H interstitial at the asymmetric Σ75 (3 -4 0)/(2 -11 10) grain boundary in bcc Mo (52.2°), site ranked 66 of 210 from the most stable by a learned potential, 0.67 solute atoms per nm²
functional: GGA-PBEsol
remark: not checked against measurements
segregation energy E_seg, referenced to the lowest-energy site in bulk Mo (negative means segregation is favorable): -0.46 eV